Task: estimate the r2SCAN result for Cd2AsO4F in C2/c.
Answer: hole effective mass along b 2.0 m0, hole effective mass at 2° from the c axis 3.1 m0 and hole mass 2° off the bc-plane normal 11 m0

Task: estimate the r2SCAN result for ZnZr2Sc in I4/mmm.
Answer: compression modulus 87 GPa

Q: What does r2SCAN give for Hf2PdPt in Pmn21?
A: The interband imaginary permittivity ε″ at 0.5 eV is 61, the interband imaginary permittivity ε″ at 0.75 eV is 41, the interband imaginary permittivity ε″ at 1 eV is 27, the interband imaginary permittivity ε″ at 1.25 eV is 24, the interband imaginary permittivity ε″ at 1.5 eV is 21 and the interband imaginary permittivity ε″ at 2 eV is 19.

Q: What does r2SCAN give for RuCo2Mo in P4/mmm?
A: The spectral width of the hyperbolic regime is 0.00 eV and the mean ε2 over 800–2500 nm (interband only, no Drude term) is 64.

Task: estimate the r2SCAN result for Hf2RhPt5 in Pbam.
Answer: mean ε2 over 800–2500 nm (interband only, no Drude term) 18

Task: estimate the r²SCAN+rVV10 result for BiLa4Sb2Se in P2/m.
Answer: centroid of the occupied Se 4p PDOS (EF = 0) -4.04 eV

Q: What does r2SCAN give for Zn5AuLa6 in Immm?
A: The interband imaginary permittivity ε″ at 0.5 eV is 63, the interband imaginary permittivity ε″ at 0.75 eV is 30, the interband imaginary permittivity ε″ at 1 eV is 28, the interband imaginary permittivity ε″ at 1.25 eV is 33, the interband imaginary permittivity ε″ at 1.5 eV is 27 and the interband imaginary permittivity ε″ at 2 eV is 21.

Q: What does HSE06 give for Ta3ScMg2N6 in C2/m?
A: The calculated energy band gap is 0.00 eV.

Q: What does r2SCAN give for Ni6Tm3Si2 in Im-3m?
A: The spectral position of the reflectivity minimum is 400 nm and the minimum reflectance of the dip is 42 %.

Task: estimate the r²SCAN+rVV10 result for antimony-121 Mössbauer spectra of inverse perovskite Sr3SbN.
Answer: isomer shift (IS) at the Sb site relative to InSb 1.63 mm/s and Sb quadrupole coupling constant 0.00 mm/s

Task: estimate the r2SCAN result for Ag2Mg3Ba2 in C2/m.
Answer: elastic constant C46 2.2 GPa

Q: What does r2SCAN give for Mo4TaHf in Cmmm?
A: The elastic constant C44 is 92.9 GPa, the elastic constant C55 is 151 GPa and the elastic constant C66 is 94.5 GPa.